Calculated properties

(Ca, Hf) co-substituted perovskite BaTiO$_{3}$ (2 Ca on Ba sites and 2 Hf on Ti sites per 8 formula units), single SQS, zero stress, space group Cm / r2SCAN+rVV10 (remark: not checked against measurements) / effective number of nearest neighbors around Ba 11.8 / greatest distance of any Ba atom from its ideal site 0.13 Å / average Ti–ligand bond length 1.928 Å / minimum bond length around Ti 1.812 Å / effective number of nearest neighbors around Ti 4.9 / greatest distance of any Ti atom from its ideal site 0.24 Å
free-standing HfO$_{2}$ slab (parent phase: polar orthorhombic Pca21, orientation: (001), cation layers: 6), polar c axis, 1×2 cell, 2 OH⁻ on the P+ face and 2 H⁺ on the P− face, 2 Lu_Hf + 1 V_O per 52 Å² cell, Lu in the outermost cation layer of the P− face / PBEsol on r2SCAN+rVV10 geometries (remark: not checked against measurements) / E$_{sol}$(Lu), bixbyite Lu$_{2}$O$_{3}$ consumed, monoclinic HfO$_{2}$ released -0.281 eV per Lu
gas-phase oxidative addition Rh(EtCp) + HF → RhH(EtCp)F / ωB97X-D3(BJ) / entropy of activation at 298 K with respect to the free reactants (singlet channel, 1 bar standard state) -153.7 J/(mol K) / ZPE(TS) − ΣZPE(isolated reactants) for the singlet path -2.8 kJ/mol
CH$_{2}$CHCH at Ni-terminated Ni$_{2}$Si(100) (δ phase, b < a < c axis convention) precovered by 8.6 SiCl per nm², simulation cell of 1.05 nm² in the surface plane / RPBE//rev-vdW-DF2 (remark: the same calculation in rev-vdW-DF2 missed its lab check on clean surfaces; the surface itself rearranges; the layer rearranges into a higher form than its reference, and a lower one may exist; the layer has a lower arrangement that the search missed) / ΔE$_{f}$ [CH$_{4}$(g)/H$_{2}$(g) reference] 7.88 eV / change in adsorption energy relative to the clean surface (positive = weaker binding) 4.03 eV
NH2 adsorbed on Rh(111) precovered with 2.5 Me-amd per nm², 1.57 nm² cell, Me-amd: N,N'-dimethylacetamidinate / rev-vdW-DF2 / net charge of the adsorbed species by Bader analysis -0.28 e / work-function difference between the surface with and without the adsorbate -0.09 eV / maximum harmonic vibrational wavenumber of the adsorbate 3402 cm-1
La-substituted polar orthorhombic Hf$_{0.5}$Zr$_{0.5}$O$_{2}$ with La on 12.5% of cation sites and 3.12% of the O sites vacant to compensate it, (001) film, 0% biaxial strain, Hf$_{14}$Zr$_{14}$La$_{4}$O$_{62}$ SQS cell, homogeneous polarization switching via the tetragonal phase / HSE06 on r2SCAN+rVV10 geometries (remark: not checked against measurements; the tetragonal structure is distorted; the reversed state isn't stable) / barrier to reach the tetragonal phase 6.3 meV per formula unit
bilayer of HfSSe (S-Hf-Se from the bottom) in AbC AbC stacking, site letters run upward through the stack, cations lowercase and anions uppercase / HSE06 on r2SCAN+rVV10 geometries (remark: not checked against measurements) / VB edge position at Γ relative to E$_{vac}$ on the upper side -6.362 eV / layer 1 character of the valence-band maximum (bottom layer = 1) 28 % / layer 2 character of the valence-band maximum (bottom layer = 1) 72 % / conduction band minimum at M relative to the top vacuum level -4.892 eV / layer 1 contribution to the CBM (layers counted from the bottom) 66 % / layer 2 contribution to the CBM (layers counted from the bottom) 34 %
wurtzite AlN, lithium-on-aluminum substitution (Li$_\text{Al}$), charge +1, spin 3/2, about C3v symmetry, nucleus: Al with 4 N at 1.87 to 1.91 Å, 3.14 Å from the atom with the most spin, mean of 3 alike / r2SCAN on HSE06 geometries / quadrupole coupling constant C$_{Q}$(²⁷Al) -2.35 MHz / spin-up minus spin-down electron count in the atom's Voronoi cell 0.000 electrons
3C-SiC (space group F-43m), S on C's site, charge +1, 1 unpaired electron, no free-carrier scattering, 1e20 defects/cm³ / PBEsol (partly with r2SCAN force constants) + T-matrix and Boltzmann transport (remark: the same calculation in r2SCAN missed its lab check on dopants that give free carriers; the defect's scattering is probably a little low; leaves out scattering by the defect's spin or reorientation; may not be converged in the phonon mesh) / phonon heat conductivity at a temperature of 200 K 455 W/(m·K) / phonon heat conductivity at a temperature of 400 K 207 W/(m·K) / phonon heat conductivity at a temperature of 600 K 139 W/(m·K)
gaseous HfCl3(NiPr2), name: trichloro(diisopropylamido)hafnium / G0W0@ωB97X-D3(BJ)//ωB97X-D3(BJ) (remark: not checked against measurements) / binding energy of the occupied level numbered 1 from the HOMO, degenerate sets counted once 9.1 eV / binding energy of the occupied level numbered 2 from the HOMO, degenerate sets counted once 11.2 eV / binding energy of the occupied level numbered 3 from the HOMO, degenerate sets counted once 11.5 eV / binding energy of the occupied level numbered 4 from the HOMO, degenerate sets counted once 11.8 eV / binding energy of the occupied level numbered 5 from the HOMO, degenerate sets counted once 11.9 eV / binding energy of the occupied level numbered 6 from the HOMO, degenerate sets counted once 12.1 eV
a-InZnO (In:Zn = 2:1), O atom (bonded to 1 In and 3 Zn; 3.06 Å from the defect) at interstitial H (charge -1; as H on metal; nearest metals Zn at 1.6 Å, Zn at 1.8 Å, Zn at 2.9 Å, In at 2.9 Å and In at 3.1 Å) / HSE06 on r2SCAN geometries (remark: such values missed their lab check; a learned potential made the glass; usually not the lowest form at this charge; the sign means little, as η is near 1) / C_Q(¹⁷O) 2.50 MHz
gaseous Pt(OH)(Me-amd), name: (N,N'-dimethylacetamidinato)(hydroxo)platinum / G0W0@ωB97X-D3(BJ)//ωB97X-D3(BJ) (remark: not checked against measurements) / binding energy of the occupied level numbered 19 from the HOMO, degenerate sets counted once 18.0 eV / binding energy of the occupied level numbered 20 from the HOMO, degenerate sets counted once 21.6 eV / binding energy of the occupied level numbered 21 from the HOMO, degenerate sets counted once 23.6 eV / binding energy of the occupied level numbered 22 from the HOMO, degenerate sets counted once 24.4 eV / binding energy of the occupied level numbered 23 from the HOMO, degenerate sets counted once 27.1 eV / binding energy of the occupied level numbered 24 from the HOMO, degenerate sets counted once 29.0 eV